Computed values

LiZrRuBi intermetallic (F4̄3m) by r²SCAN → hole conductivity effective mass (directional harmonic mean) 0.621 m_e
Ir₄Co intermetallic (I4/m) by AM05 → DOS near EF (about ±0.4 eV) 1.129 states/eV per atom, DOS spin polarization near EF -1.82 %, largest local magnetic moment (spin contribution) 1.103 Bohr magnetons